At the rev-vdW-DF2 level, the reaction Ir(cyclo[CH2CH2CHCHCH2CHCHCH])(MeCp)* → Ir(MeCp)* + cyclo[CH2CH2CHCHCH2CHCHCH]* on Ir(100) (remark: this method missed its lab check; an adsorbate's ring lies on the surface, and has nearly left its metal; close to its periodic image, so may depend on the cell's size; DFT didn't follow the whole path) shows a forward activation barrier from the adsorbed reactant of 1.07 eV.
According to r2SCAN+rVV10//rev-vdW-DF2, the reaction Ti(CH3)2Cp2* → Ti(cyclo[CCHCHCHCH])(CH3)2(Cp)* + H* on Si-terminated C54-TiSi2(111) precovered with 8.8 Cl per nm² (1.82 nm² cell) (remark: the same calculation in rev-vdW-DF2 missed its lab check on clean surfaces' barriers; the surface itself rearranges; the layer rearranges into a lower form than its reference; the barrier may be far too high, as the path may not begin at the reactant's lowest pose; counts from the reactant's rearranged layer; the top may be too high, as its layer is in a higher form than the reactant's; may include a further rebuilding of the surface) has a forward activation barrier from the adsorbed reactant of 3.07 eV.
At the r2SCAN+rVV10//rev-vdW-DF2 level, the elementary step CHCHCHCHCCHCH* + * → CHCHCCHCH* + C2H2* on Rh(100) (remark: the same calculation in rev-vdW-DF2 missed its lab check) shows a forward activation barrier from the adsorbed reactant of 0.94 eV.
According to r2SCAN+rVV10//rev-vdW-DF2, the reaction Ru(Me-amd)2(CO)2* → Ru(Me-amd)2(CO)* + CO* on Ru(0001) precovered with 5.0 CH3 per nm² (1.59 nm² cell, Me-amd: N,N'-dimethylacetamidinate) (remark: the same calculation in rev-vdW-DF2 missed its lab check on clean surfaces' barriers) has a forward activation barrier from the adsorbed reactant of 0.65 eV.
At the r2SCAN+rVV10//rev-vdW-DF2 level, SiH3N(CH3)2(a) → SiH2N(CH3)2(a) + H(a) on Si-terminated t-MoSi2(112) predosed to a coverage of 5.6 I atoms/nm² (1.24 nm² cell) (remark: the same calculation in rev-vdW-DF2 missed its lab check on clean surfaces' barriers; the surface itself rearranges; the layer rearranges into a higher form than its reference, and a lower one may exist; the search may have missed a lower arrangement of the layer) shows a forward activation barrier from the adsorbed reactant of 0.64 eV.
According to r2SCAN+rVV10//rev-vdW-DF2, the surface reaction SiClCH3(a) → CH3(a) + SiCl(a) on NiSi(010) terminated by both Ni and Si atoms (cell with b < a < c) (remark: the same calculation in rev-vdW-DF2 missed its lab check) has a forward activation barrier from the adsorbed reactant of 0.76 eV.
At the optB88-vdW//rev-vdW-DF2 level, C2H5* → CH3* + CH2* on the Si-terminated HfSi(210) surface (b < c < a) (remark: the same calculation in rev-vdW-DF2 missed its lab check) shows a forward activation barrier from the adsorbed reactant of 1.34 eV.
At the RPBE//rev-vdW-DF2 level, the reaction AlH2Cl* → AlHCl* + H* on Al/Ru-terminated RuAl(110) (remark: the top lies below the separated reactants or products) shows a forward activation barrier from the adsorbed reactant of 0.03 eV and an apparent activation barrier, referenced to the gas-phase reactant of -3.25 eV.
At the r2SCAN+rVV10//rev-vdW-DF2 level, the decomposition step of surface-bound cyclic C(CF3)CHC(CF3)OSiHO to cyclic C(CF3)CHC(CF3)OSiO plus adsorbed H on Cu(111) (remark: the same calculation in rev-vdW-DF2 missed its lab check) shows a forward activation barrier from the adsorbed reactant of 0.57 eV.
At the rev-vdW-DF2 level, CH3N(CH2)CH2CH2N(CH3)CH3 transfer from adsorbed Ni(CH3N(CH2)CH2CH2N(CH3)CH3)Cl2 to the Al-terminated Ni2Al3(10-11) surface to leave adsorbed NiCl2 (remark: this method missed its lab check) shows a forward activation barrier from the adsorbed reactant of 0.57 eV.
According to RPBE//rev-vdW-DF2, the elementary step SiH2I2* → SiHI2* + H* on the Ir-precovered (19.1 per nm²) Si-terminated IrSi(011) surface, axes b < a < c (1.57 nm² cell) (remark: it may split as it lands; the saddle has no imaginary mode on a rigid slab; the surface itself rearranges) has a forward activation barrier from the adsorbed reactant of 0.26 eV.
At the RPBE//rev-vdW-DF2 level, H loss from adsorbed Si2H6 to give SiH3SiH2* and H* on the Co/Si termination of CoSi(100) after preadsorption of 4.3 PF3/nm² (1.17 nm² cell) shows a forward activation barrier from the adsorbed reactant of 0.27 eV, an activation energy of the reverse reaction from the separately adsorbed products of 0.00 eV, an apparent activation barrier, referenced to the gas-phase reactant of 0.30 eV and a transition-state destabilisation relative to the clean surface, both energies referenced to the gas (positive = less stable) of 1.39 eV.
At the optB88-vdW//rev-vdW-DF2 level, the reaction HCOOH* → CHOH* + O* on Mo(110) precovered with 2.3 acac per nm² (1.75 nm² cell, acac: acetylacetonate) (remark: the same calculation in rev-vdW-DF2 missed its lab check on clean surfaces' barriers; the layer has a lower arrangement that the search missed) shows a forward activation barrier from the adsorbed reactant of 0.06 eV and an activation energy of the reverse reaction from the separately adsorbed products of 1.44 eV.
At the optB88-vdW//rev-vdW-DF2 level, the bond-breaking step that turns adsorbed CH3CH(CH3)NCHCNC(CH3)CH3 into adsorbed CH3CH(CH2)NCHCNC(CH3)CH3 plus hydrogen adatom on Co/Si-terminated CoSi2(110) (remark: the same calculation in rev-vdW-DF2 missed its lab check) shows a forward activation barrier from the adsorbed reactant of 1.02 eV.
At the optB88-vdW//rev-vdW-DF2 level, the reaction PtCl2(CO)2* → PtCl(CO)2* + Cl* on Si-terminated PtSi(011) (axes b < a < c) precovered with 15.8 Si per nm² (1.58 nm² cell) (remark: the same calculation in rev-vdW-DF2 missed its lab check on clean surfaces' barriers; the surface itself rearranges; an adsorbed state may be short-lived; the barrier may be too high, as the path starts above the reactants' lowest state; the saddle has no imaginary mode on a rigid slab; the search may have missed a lower arrangement of the layer; the saddle is mainly another motion than the bond's breaking) shows a forward activation barrier from the adsorbed reactant of 0.36 eV.
According to optB88-vdW//rev-vdW-DF2, the splitting of CH2CCHCCH* into CH2CCHC* and CH* on the scandium/silicon-terminated (010) face of ScSi (c the shortest axis, b the longest) (remark: the same calculation in rev-vdW-DF2 missed its lab check) has a forward activation barrier from the adsorbed reactant of 1.11 eV and an apparent activation barrier, referenced to the gas-phase reactant of -2.51 eV.
According to rev-vdW-DF2, SiCl2* → SiCl* + Cl* on Si-terminated Mo3Si(110) with 4.4 Cl nm⁻² preadsorbed (1.35 nm² cell) (remark: this method missed its lab check on clean surfaces' barriers) has a forward activation barrier from the adsorbed reactant of 0.48 eV, an activation energy of the reverse reaction from the separately adsorbed products of 0.55 eV and a transition-state destabilisation relative to the clean surface, both energies referenced to the gas (positive = less stable) of -0.09 eV.
At the optB88-vdW//rev-vdW-DF2 level, the reaction ZrHF3* → ZrF3* + H* on Al-terminated D023-ZrAl3(110) (remark: the same calculation in rev-vdW-DF2 missed its lab check) shows a forward activation barrier from the adsorbed reactant of 0.79 eV.
At the rev-vdW-DF2 level, the elementary step CH3N(CH3)CH2CHN(CH3)CH3* + * → CH3N(CH3)CHCH2* + N(CH3)2* on Al-terminated NiAl(100) (remark: this method missed its lab check) shows a forward activation barrier from the adsorbed reactant of 0.79 eV.
At the rev-vdW-DF2 level, the reaction Al(N(CH3)2)I* → AlI* + N(CH3)2* on Al/Cu-terminated θ-CuAl2(101) (remark: this method missed its lab check) shows a forward activation barrier from the adsorbed reactant of 0.66 eV.
According to RPBE//rev-vdW-DF2, the reaction Hf(NH2)Cl2* → Hf(HCl)(NH)Cl* on Hf/N-terminated HfN(100) (remark: the path's real top is probably higher; only an estimate, as no saddle converged) has a forward activation barrier from the adsorbed reactant of 1.95 eV.
At the r2SCAN+rVV10//rev-vdW-DF2 level, the surface reaction Ti(CH3)Cl3* → Ti(CH2)Cl3* + H* on aluminum-terminated Al3Ti(110) precovered with 3.6 CH3CH(CH2)CH3/nm² (1.4 nm² cell) (remark: the same calculation in rev-vdW-DF2 missed its lab check on clean surfaces' barriers; a lower path may have been missed) shows a forward activation barrier from the adsorbed reactant of 1.44 eV and an apparent activation barrier, referenced to the gas-phase reactant of 0.89 eV.
According to optB88-vdW//rev-vdW-DF2, the reaction SiCl2SiCl3* → SiCl3* + SiCl2* on Si/Ti-terminated Ti5Si3(0001) (remark: the same calculation in rev-vdW-DF2 missed its lab check; the program warned about an electronic state) has a forward activation barrier from the adsorbed reactant of 0.38 eV.
According to optB88-vdW//rev-vdW-DF2, the reaction NiCp(NO)* → Ni(NO)* + (Cp)* on Ni(111) (remark: the same calculation in rev-vdW-DF2 missed its lab check; only an estimate, as no saddle converged) has a forward activation barrier from the adsorbed reactant of 0.73 eV and an apparent activation barrier, referenced to the gas-phase reactant of -1.50 eV.
At the optB88-vdW//rev-vdW-DF2 level, the reaction Al(C2H5)3* → Al(C2H5)2* + C2H5* on Al/Rh-terminated RhAl(110) precovered with 9.9 F per nm² (1.01 nm² cell) (remark: the same calculation in rev-vdW-DF2 missed its lab check on clean surfaces' barriers; the surface itself rearranges; the layer rearranges into a lower form than its reference; it may split as it lands; the layer has a lower arrangement that the search missed; counts from the reactant's rearranged layer; the top may be too high, as its layer is in a higher form than the reactant's; the search may have missed a lower arrangement of the layer; may include a further rebuilding of the surface) shows a forward activation barrier from the adsorbed reactant of 0.06 eV.
According to optB88-vdW//rev-vdW-DF2, the reaction Zr(CH3O)* → Zr* + CH3O* on Si-terminated ZrSi2(021) (axes c < a < b) (remark: the same calculation in rev-vdW-DF2 missed its lab check; a much lower path may exist) has a forward activation barrier from the adsorbed reactant of 1.70 eV.
At the rev-vdW-DF2 level, the reaction PtHF5* → PtF5* + H* on Pt(111) (remark: this method missed its lab check; the path may rise further; only an estimate, as no saddle converged; further bonds break past the saddle) shows a forward activation barrier from the adsorbed reactant of 1.01 eV.
At the optB88-vdW//rev-vdW-DF2 level, Cl atom transfer from adsorbed SiCl2 to the Si-terminated Mo5Si3(110) surface, leaving SiCl* (remark: the same calculation in rev-vdW-DF2 missed its lab check) shows a forward activation barrier from the adsorbed reactant of 0.80 eV and an apparent activation barrier, referenced to the gas-phase reactant of -1.75 eV.